Simulation summary

orthorhombic TiTaAl$_4$ [Imma], +2.4% (100) biaxial strain / DFT (PBEsol) / atomic volume 16 Å³/atom
tetragonal Sb$_2$OSe$_2$ [P4/nmm], ε_[100] = -3%, uniaxial / PBE+D3(BJ) / cell length c 14.12 angstrom / volumetric mass density 6.367 g cm⁻³ / average nearest-neighbor distance ⟨d$_{NN}$⟩ 2.499 angstrom / distance from oxygen to the closest atom in its first coordination shell 2.281 angstrom / maximum first-shell bond length around oxygen 2.345 angstrom / avg. transverse strain ε$_T$ 1.339 %
cubic VSi [Fm-3m] / SevenNet-0 (machine-learned potential) / E$_f$ 0.0 eV per atom
cubic Mn$_3$InN [Pm-3m] / DFT (PBEsol) / atomic volume 11 Å³/atom
CrSnO4 [P21/c] / PBE+U / maximum spin magnetic moment on a single atom 0.000 Bohr magnetons
orthorhombic yttrium monoaluminate (YAlO$_3$) [Imma], ε_[100] = -2.25%, uniaxial / DFT (PBEsol) (remark: doubtful) / hole effective mass (harmonic mean over directions) 0.942 mₑ
tetragonal PbSrTiSnO$_6$ [P4/mmm] / DFT (PBEsol) / hole effective mass (harmonic mean over directions) 1.211 mₑ
PdCuAuSn [Pmm2] / PET-OMat-S (machine-learned potential) / atomic volume 17 Å³/atom
hexagonal DyFePd$_4$ [P-6m2] / PET-OMat-S (machine-learned potential) / softest optical mode frequency at q = 0 (negative if unstable) -47.20 cm⁻¹
Si3P4 [I-43d] / PBE+D3(BJ) / atomic volume 18 Å³/atom
tetragonal Sr$_2$ZrRuO$_6$ [I4/m], P = 1.5 GPa / DFT (PBE) / DOS near E$_F$ (about ±0.2 eV) 0.247 states/eV per atom / spin polarization near the Fermi level -98.24 % / maximum spin magnetic moment on a single atom 1.458 Bohr magnetons
tetragonal ordered HgS$_{0.5}$Se$_{0.5}$ [P-4m2] / DFT (PBEsol) / lattice constant a 4.253 angstrom / cell length c 6.021 angstrom / volumetric mass density 7.809 g cm⁻³ / average nearest-neighbor distance ⟨d$_{NN}$⟩ 2.585 angstrom
rhombohedral Pb$_2$HfTiO$_6$ [R3m] / MACE-MPA-0 (machine-learned potential) (remark: without LO-TO splitting) / maximum zone-center phonon frequency (no LO-TO splitting) 766 cm⁻¹
trigonal HfMoN$_2$ [P3m1] / DFT (PBEsol) / E$_f$ -1.0 eV per atom
monoclinic BT2 (BaTi$_2$O$_5$) [C2/m], biaxially strained by +3% in the (001) plane, cell otherwise fixed / SevenNet-0 (machine-learned potential) / strain energy 22.95 meV/atom / average of the two in-plane principal stresses (tension taken as positive) 8.760 GPa
hexagonal rubidium nickel tribromide (RbNiBr$_3$) [P6$_3$/mmc] / PBEsol+U / maximum spin magnetic moment on a single atom 1.600 Bohr magnetons